Calculated properties

HSE06 run on monoclinic hafnium(IV) oxide [P2_1/c], substitutional N impurity at the O site (remark: the host may rearrange around N_O(+6); N_O(+6) may not be converged; shallow levels aren't counted) finished: highest stable charge = 6 e